Calculated properties

When NaH3O2 in Pbca, No. 61 is calculated with HSE06+D3(BJ), the calculated largest energy gap near the Fermi level is 6.079 eV and the calculated HOMO-LUMO gap is 6.079 eV.